LaTi₃Bi₄ in Fmmm, #69 | r²SCAN+rVV10 | weighted surface energy of the Wulff shape: 0.89 J/m^2 | percentage area of the main crystallographic form in the equilibrium habit: 41 % | flatness of the Wulff polyhedron: 1.72 | elongation of the equilibrium morphology: 1.04 | ECS sphericity: 0.88 | formation energy E_f of 5 nm NPs: -0.382 eV atom⁻¹
Al₂Si₃₄C₃₅O in Pmm2, #25 | DFT-r2SCAN | mass per unit volume: 3.21 g/cc | decomposition energy ΔEd (compound minus competing phases): 27 meV/atom | cohesive energy: 6.38 eV atom⁻¹
Ga₃₃O₄₇ in Pm, #6 | DFT-r2SCAN | magnetization M: 0.00 μB per atom
Zr2Si2AsS in P4/nmm | DFT-r2SCAN | bulk modulus B: 132 GPa
magnesium sulfite (112̄0) surface in R3̄, #148 | DFT-r2SCAN | surface formation energy: 0.38 J/m^2
AuCu3-type GdSn₃ | DFT-r2SCAN | bulk modulus B: 62 GPa
MgBe₄TeSe₄ in P2₁, #4, Se-site N | r²SCAN+rVV10, against HSE06's band edges | nitrogen acceptor depth relative to the valence band edge: 0.47 eV | ionisation energy of the defect's deepest level with respect to the closer band edge: 0.47 eV
Ni(HNO₃)(NO₃)₂ in P1, #1 | r²SCAN+U+rVV10 | calculated energy gap: 3.06 eV
TmRh₂Si in Cmcm, #63 | DFT-r2SCAN | cell volume per atom: 17.2 Å3/atom
SiC in Pm | DFT-r2SCAN | magnetization M: 0.00 μB per atom
MgHg4SeS4 in I-4 | r²SCAN with spin-orbit coupling | signed inversion gap at the r2SCAN level (positive if normal, negative if inverted): 0.49 eV
ordered SrZr₀.₂₅Ti₀.₇₅O₃ in Pmmm, #47 | r²SCANh | calculated energy gap: 3.33 eV
Ir3Si4 in Pnma | DFT-r2SCAN | heat of formation: -0.47 eV atom⁻¹
KNaBiS₂ in Pc, #7 | r²SCAN+rVV10 | cell volume per atom: 28.8 Å3/atom
ditungsten boride (211) surface in I4/mcm, #140 | DFT-r2SCAN | work function φ: 4.80 eV
Tb₂Ir₃Si (101̄1) surface in P6₃/mmc, #194 | DFT-r2SCAN | surface formation energy: 1.68 J/m^2
ZrAu2 in I4/mmm | DFT-r2SCAN | cell volume per atom: 18.8 Å3/atom
Gd₂CrO₆ in C2/c, #15 | DFT-r2SCAN | bulk modulus B: 95 GPa
Na₂PtCuAl₄Ge₂ in P4/nmm, #129 | DFT-r2SCAN | elastic shear modulus: 33 GPa | modulus of elasticity: 83 GPa
Gd₃Ir₂Te in P2₁/m, #11 | a learned potential, on a structure that the potential relaxed and DFT didn't | mean atomic volume of the structure optimised with a machine-learned potential and not with DFT: 24.02 Å3/atom | energy of formation ΔEf from a machine-learned interatomic potential at the geometry optimized with that potential rather than DFT: -1.040 eV atom⁻¹ | MLP-predicted formation energy with respect to competing phases for a structure relaxed by the MLP only, without DFT: 12 meV/atom
HfGe₄O₁₀ in Pbcn, #60 | DFT-r2SCAN | calculated energy gap: 3.09 eV
PtGaAl in F-43m | DFT-r2SCAN | elastic shear modulus: 33 GPa | modulus of elasticity: 93 GPa
Ti₃₃Ge₂Si₁₃ in I422, #97 | DFT-r2SCAN | heat of formation: -0.63 eV atom⁻¹
GaGeAsO₆ in P312, #149 | r²SCAN+rVV10 | heat of formation: -1.74 eV atom⁻¹